DFT results

CsBa2ReO6 (R-3)
functional: r2SCAN shifted to the HSE06 gap
long-wavelength refractive index: 2.08
electronic part of the relative permittivity (εel): 4.31
refractive index at 589 nm: 2.17
optical anisotropy Δn in the long-wavelength limit: 0.021
refractive-index anisotropy at 589 nm: 0.024
Abbe number: 16

manganotantalite (manganese(II) tantalate)
functional: r2SCAN+U shifted to the HSE06 gap
long-wavelength refractive index: 2.19
electronic part of the relative permittivity (εel): 4.80
refractive index at 589 nm: 2.26
optical anisotropy Δn in the long-wavelength limit: 0.056
refractive-index anisotropy at 589 nm: 0.067
Abbe number: 21
experimental value: size of the birefringence = 0.15 (manganotantalite, single crystal, at 589 nm)

monoclinic Rb2Sc2PaSe6 (C2/m, monoclinic)
functional: r2SCAN+rVV10 shifted to the HSE06 gap
long-wavelength refractive index: 2.26
electronic part of the relative permittivity (εel): 5.12
refractive index at 589 nm: 2.36
optical anisotropy Δn in the long-wavelength limit: 0.216
refractive-index anisotropy at 589 nm: 0.257
direct-transition absorption onset at α = 1 × 10⁴ cm⁻¹: 1.88 eV

trigonal Sr2ZnH6 (P-3m1, trigonal)
functional: r2SCAN shifted to the HSE06 gap
long-wavelength refractive index: 2.18
electronic part of the relative permittivity (εel): 4.74
refractive index at 589 nm: 2.28
optical anisotropy Δn in the long-wavelength limit: 0.041
refractive-index anisotropy at 589 nm: 0.047
direct-transition absorption onset at α = 1 × 10⁴ cm⁻¹: 3.49 eV

orthorhombic LiScPu2O8 (Cmmm, orthorhombic)
functional: r2SCAN shifted to the HSE06 gap
long-wavelength refractive index: 2.49
electronic part of the relative permittivity (εel): 6.22
refractive index at 589 nm: 3.13
optical anisotropy Δn in the long-wavelength limit: 0.978
refractive-index anisotropy at 589 nm: 2.252
direct-transition absorption onset at α = 1 × 10⁴ cm⁻¹: 2.37 eV

orthorhombic LaRhSe3 (Pnma, orthorhombic)
functional: r2SCAN shifted to the HSE06 gap
long-wavelength refractive index: 3.95
electronic part of the relative permittivity (εel): 15.6
refractive index at 589 nm: 3.61
optical anisotropy Δn in the long-wavelength limit: 0.600
refractive-index anisotropy at 589 nm: 0.390
direct-transition absorption onset at α = 1 × 10⁴ cm⁻¹: 1.01 eV

monoclinic AgPbCl3 (Cm, monoclinic)
functional: r2SCAN+rVV10 shifted to the HSE06 gap
long-wavelength refractive index: 2.05
electronic part of the relative permittivity (εel): 4.20
refractive index at 589 nm: 2.13
optical anisotropy Δn in the long-wavelength limit: 0.070
refractive-index anisotropy at 589 nm: 0.085
Abbe number: 19

Rb2PbPuO6 (R-3m)
functional: r2SCAN shifted to the HSE06 gap
long-wavelength refractive index: 2.64
electronic part of the relative permittivity (εel): 6.98
refractive index at 589 nm: 2.88
optical anisotropy Δn in the long-wavelength limit: 0.015
refractive-index anisotropy at 589 nm: 0.121
direct-transition absorption onset at α = 1 × 10⁴ cm⁻¹: 1.26 eV